Calculated properties

Formula  System  Method  Remark  Initial-state O 1s core-level shift (CLS) from the mean O binding energy in the defect-free film [eV]
low-density a-InGaZnO4 (ρ = 4.75 g/cm³)  O atom (neighbours Zn at 1.98 Å (which has 4 O), Zn at 1.99 Å (4 O), Zn at 2.02 Å (4 O), In at 2.07 Å (5 O)), melt-quench model no. 5, without defects  r²SCAN  not checked against measurements; a learned potential made the glass  0.40